Calculated properties

According to PET-MAD-S 1.6 (machine-learned potential), cubic TiPdAgIn in F-43m has a second-order elastic constant C11 of 116.4 GPa, a second-order elastic constant C12 of 117.2 GPa and a second-order elastic constant C44 of 78.09 GPa. At the r2SCAN level, tetragonal ZrZn₃ in I4/mmm shows a density of 7.332 g/cm3, a mean nearest-neighbour (NN) spacing of 2.753 Å, a lattice parameter a of 4.165 Å, a lattice parameter c of 15.01 Å and an average of the 12 shortest interatomic distances from the Zn site of 2.852 Å.